Simulation summary

We ran ωB97M-V//r2SCAN+rVV10 on ZrCl4 adsorbed on Si0.5Ge0.5(100)-(2×1), with one Cl on each dimer atom (coverage 0.82 per nm², intact) (remark: not checked against measurements; one random arrangement of the alloy) and found that its ΔE<sub>ads</sub> (negative means binding) is -0.41 eV.

We ran r2SCAN-D4//ωB97X-D3(BJ) on gas-phase negative ion formation via e⁻ + GaH<sub>2</sub>(NH<sub>3</sub>) → GaH(NH<sub>3</sub>) + H⁻ (remark: not checked against measurements) and found that its thermochemical threshold E<sub>th</sub>(0 K) is 1.46 eV.

When the gas-phase reaction PdO(OH)⁻ → PdO⁻ + OH is calculated with ωB97M-V//ωB97X-D3(BJ) (remark: not checked against measurements), the reaction energy for dissociation at 0 K is 3.83 eV.

We ran HSE06 on r2SCAN geometries on an O atom (neighbours Zn at 1.88 Å (which has 3 O), Zn at 1.96 Å (4 O), Zn at 2.03 Å (4 O), Zn at 2.08 Å (4 O); 2.53 Å from the defect) with the most spin in its sphere at interstitial H (charge 0; as H on metal; nearest metals Zn at 1.7 Å, Zn at 1.7 Å, Zn at 2.8 Å, Zn at 3.0 Å and Zn at 3.1 Å) in amorphous In-Ga-Zn-O (In:Ga:Zn = 1:3:6) (remark: a learned potential made the glass; the structure isn't a minimum in HSE06; this form is never the stable one in HSE06) and found that its integrated s spin density within the atom's PAW sphere is 0.005 electrons and its p-orbital spin population in the atom's PAW sphere is 0.297 electrons.

We ran B3LYP-D4/C-PCM on the first transition state in the aqueous cleavage of the Si-N bond of Si(NHSiH3)2(OH)-NHSiH3 (a cluster model of silicon nitride) by acid hydrolysis with H3O⁺ (3 further explicit waters, etchant at 1 mol/L, associative path; at this point: Si-O forms) and found that its Si–N distance to the leaving group is 1.887 Å, its imaginary frequency (absolute value) is 30 cm^-1, its incipient Si–O bond length is 2.717 Å and its entering group–reaction centre–leaving group angle is 177 deg.

We ran r2SCAN on an O atom (bonded to 2 In and 1 Zn; 3.84 Å from the defect) at an O vacancy (charge 0; the missing O was bonded to 2 In and 1 Ga; nearest metals Ga at 1.6 Å, In at 1.7 Å, In at 2.2 Å, Zn at 2.7 Å and Ga at 2.7 Å) in amorphous In-Ga-Zn-O (In:Ga:Zn = 1:3:2) (remark: not checked against measurements; a learned potential made the glass; with the core hole its sign may differ) and found that its initial-state O 1s core-level binding energy shift relative to the O average in the defect-free film is -1.11 eV and its initial-state O 1s core-level binding energy shift relative to the same atom in the defect-free structure is -0.16 eV.

When the step in which adsorbed SiH<sub>4</sub> and adsorbed F react to give adsorbed SiH<sub>3</sub> and adsorbed HF on Mo(111) is calculated with harmonic transition-state theory on rev-vdW-DF2 (remark: this method missed its lab check on barriers; the barrier may be far too high, as the path may not begin at the reactant's lowest pose; probably too high; only an estimate, as no saddle converged), the log10 k<sub>fwd</sub> (s⁻¹ per site, unit coverages) at 200 °C is 7.8, the log10 k<sub>fwd</sub> (s⁻¹ per site, unit coverages) at 300 °C is 8.7, the log10 k<sub>fwd</sub> (s⁻¹ per site, unit coverages) at 400 °C is 9.3 and the log10 k<sub>b</sub> (s⁻¹ per site, unit coverages) at 300 °C is 7.3.

We ran RPBE//rev-vdW-DF2 on *WOBr2 → *WBr2 + *O over W(110) (remark: this method puts whole depositions too far uphill) and found that its reaction energy at infinite separation of the adsorbed species is -1.02 eV.

We ran rev-vdW-DF2 on stepped Ir(211) with one Ir atom at a depth of 2.2 Å replaced by Si and found that its h_Si above the clean-surface top atomic plane is -2.28 Å, its off-site displacement of Si is 0.06 Å, its nearest-neighbor Si–Ir distance is 2.52 Å, its AIM atomic charge q_Si is 1.10 e and its maximum host-atom displacement is 0.14 Å.

When a single W adatom on the Cu(110) surface is calculated with r2SCAN+rVV10 (remark: functionals disagree on its spin), the d<sub>TS</sub>(ad–Cu), shortest, lowest-barrier hop is 2.43 Å, the z<sub>TS</sub> − z<sub>top</sub>(clean) for the lowest-barrier hop is 1.03 Å, the Bader partial charge at the lowest-barrier hop's transition state is 0.31 e and the Hirshfeld spin moment (absolute value) of the diffusing adatom at the top of the lowest hopping barrier is 2.50 Bohr magnetons.

When SiH<sub>3</sub>I* dissociation into SiH<sub>3</sub>* and I* on Si-terminated C54 TiSi<sub>2</sub>(111) with 15.4 Si adatoms per nm² (slab cell with a surface area of 1.36 nm²) is calculated with r2SCAN+rVV10//rev-vdW-DF2 (remark: the same calculation in rev-vdW-DF2 missed its lab check on clean surfaces' barriers; the surface itself rearranges; the layer is metastable; the clean surface's value is doubtful), the transition-state destabilization relative to the clean surface, both energies referenced to the gas (positive = less stable) is -0.04 eV.

When tetrakis(dimethylamido)hafnium adsorbed on a full inhibitor layer of 2,2,6,6-tetramethyl-3,5-heptanedione (enol) (bound by Hthd → C11H19O2* + ½ H2; 1.9 per nm²) on clean Ru(0001) (in-plane cell area 1.57 nm²) is calculated with transition-state theory on r2SCAN+rVV10 (remark: not checked against measurements; with estimated vibrations), the base-10 logarithm of the rate constant for desorption of the intact molecule in s⁻¹ at 150 °C is 12.3.

We ran transition-state theory on ωB97M-V//r2SCAN+rVV10 on the reaction O-H* + AlMe2(OiPr) → O-AlMe(OiPr)* + CH4 (AlMe2(OiPr) = isopropoxodimethylaluminium) at a full inhibitor layer of aniline (bound by aniline + OH* → C6H6N* + H2O; 4.5 per nm²) on amorphous Al2O3 with 7.2 OH per nm² (1.11 nm² cell, gas at 10 Pa) (remark: not checked against measurements; one patch of a glass that a learned potential made; the slab has a lower form; with estimated vibrations) and found that its k<sub>B</sub> T² d ln k/dT for the reaction from the adsorbed state at 250 °C is 1.07 eV, its decadic logarithm of the rate coefficient in s⁻¹ for reaction out of the adsorbed state at 250 °C is -2.0 and its log10 of the reactive sticking probability at 250 °C is -14.8.

When v<sub>Zr</sub>-v<sub>O</sub> in zircon-type ZrSiO<sub>4</sub> (charge state -2) is calculated with r2SCAN (remark: such values missed their lab check, which had only other elements), the initial-state Zr 3d core-level shift ΔE<sub>B</sub> with respect to the perfect crystal for the atom at 2.9 Å from the defect centre is -0.43 eV and the initial-state Zr 3d BE shift vs. the perfect crystal (avg. of 2 atoms, 3.6 Å from defect center) is -1.10 eV.

We ran ωB97M-V//ωB97X-D3(BJ) on dissociative ionization of gaseous ScCl<sub>3</sub>(PH<sub>3</sub>) by electron impact to give ScCl<sub>3</sub> + PH<sub>3</sub>⁺ + 2 e⁻ (remark: not checked against measurements) and found that its thermochemical threshold E<sub>th</sub>(0 K) is 10.71 eV.

When the gas-phase reaction SnCl3(NMe2) → SnCl3 + NMe2 is calculated with a collision-limit estimate on r2SCAN-D4//PBE0-D3(BJ) (remark: not checked against measurements), the log₁₀ of the upper-bound high-pressure-limit rate coefficient in s⁻¹ at 200 °C is -4.0, the log₁₀ of the upper-bound high-pressure-limit rate coefficient in s⁻¹ at 300 °C is 0.1 and the log₁₀ of the upper-bound high-pressure-limit rate coefficient in s⁻¹ at 400 °C is 2.9.